DFT results

Formula & Symmetry & Case & Theory & Remark & Result \\
\hline
tetragonal CoFeLa2Si2 & P-4m2 & - & PBEsol & - & lattice constant a 3.989 Å; lattice constant c 7.188 Å; density 6.515 g/cm³; mean distance to the nearest neighbour 2.538 Å; mean distance from Fe to its 4 nearest neighbours 2.301 Å \\
tetragonal InN3Sc2 & I4/mmm & (110) face, slab thickness = 6.7 Å & r²SCAN & doubtful: it includes the strain energy of another functional's geometry & surface energy 1.09 J/m2 \\
tetragonal NZr2 & P42/mnm & (001) face, slab thickness = 8.2 Å & PET-MAD-S 1.6 (machine-learned potential) & - & surface energy 2.35 J/m2 \\
hexagonal AgCo & P-6m2 & (11-20) face, slab thickness = 4.1 Å & CHGNet 0.3.0 (machine-learned potential) & - & surface energy 0.91 J/m2 \\
pilsenite (Bi4Te3) & R-3m & - & PBE+D3 & doubtful: it includes the strain energy of another functional's geometry & formation energy -0.18 eV/atom \\
trigonal As2GaIn2Sb & P3m1 & (11-20) face, slab thickness = 8.6 Å & r²SCAN+D4 & doubtful: it includes the strain energy of another functional's geometry & surface energy 0.52 J/m2 \\
monoclinic cadmium metastannate & C2/m & neutral missing Sn atom, calculated in a cell of 30 atoms & WC & - & net spin moment of the cell 4 μB; largest spin moment on one atom 0.865 μB \\
orthorhombic O4TiV & Cmmm & - & PBE & - & lattice constant a 6.518 Å; lattice constant b 6.578 Å; lattice constant c 2.906 Å; density 4.340 g/cm³; mean distance to the nearest neighbour 1.937 Å; shortest distance between two atoms 1.928 Å \\
monoclinic B2NP & Cm & - & GFN1-xTB (tight binding) & - & theoretical widest gap near the Fermi level 2.003 eV; theoretical gap between filled and empty levels 2.003 eV \\
CoFe & R-3m & - & PBEsol & doubtful & density of states within about 0.4 eV of the Fermi level 0.654 states/eV per atom; spin polarisation near the Fermi level -54.38 % \\
MgGeSi2O6 & R3 & sheet, 2 layers & rev-vdW-DF2 & doubtful & ionization energy 3.61 eV \\
rhombohedral CoGe2NiSi2 & R3m & (11-20) face, slab thickness = 3.9 Å & PBEsol & - & work function 4.63 eV \\
monoclinic CdMg8O10Zn & C2/m & - & SevenNet-0+D3(BJ) (machine-learned potential) & - & formation energy -2.52 eV/atom \\
GeSSe & - & atomically thin sheet & LDA & doubtful & work function 5.96 eV \\
BaTaO3 & R-3m & La substituting for Ta, under -2% of biaxial strain in the (111) plane, 25% La & PBEsol & - & density of states within about 0.4 eV of the Fermi level 0.276 states/eV per atom \\
KLi4TaO5 & P-1 & - & PBEsol & doubtful & mean electron effective mass 3.84 m_e \\
rhombohedral CdSe2Zn & R3m & (11-20) face, slab thickness = 4.1 Å & HSE06@PBE & - & electron affinity 3.39 eV \\
cubic Hg4S3Se & P-43m & - & LDA & - & volume 25.6 Å³/atom \\
monoclinic hafnium oxide & P21/c & (010) face, slab thickness = 7.8 Å & PBE & - & ionization energy 3.78 eV \\
rock-salt BaTe & Fm-3m & (110) surface, 9.8 Å film & MACE-MPA-0 (machine-learned potential) & - & surface energy 0.49 J/m2 \\
rhombohedral Al10MoNb & R-3 & neutral missing Mo atom, 48-atom host supercell, chemical potentials taken from the elemental phases & PBEsol & - & formation energy 2.98 eV \\
HgCd2S2Se & P3m1 & (11-20) surface, 4.2 Å film & PBEsol & - & mean distance to the nearest neighbour 2.472 Å; distance between the film's outermost nuclei 2.726 Å; shortest distance between two atoms 2.445 Å \\
rhombohedral AsIn4NP2 & R3m & - & PBEsol & - & formation energy -0.02 eV/atom \\
rhombohedral CGa2S & R3m & neutral H in an interstitial position, 28-atom host supercell, chemical potentials taken from the elemental phases & r²SCAN & doubtful: it includes the strain energy of another functional's geometry & formation energy 0.94 eV \\